Computed values

Ba4Zn3Ga2 (No. 12); DFT-r2SCAN; single-crystal elastic constant C46 -1.7 GPa